Calculated properties

SrCdO2 (P4/mmm), with the lattice vectors of SrFeO2 by CHGNet 0.3.0 (machine-learned potential) → C44 24.83 GPa, VRH Poisson's ratio 0.342, longitudinal sound velocity v_l (polycrystalline) 5.688 km s⁻¹, shear sound speed (polycrystalline) 2.789 km s⁻¹, elastic Debye temperature θ_D 383.2 K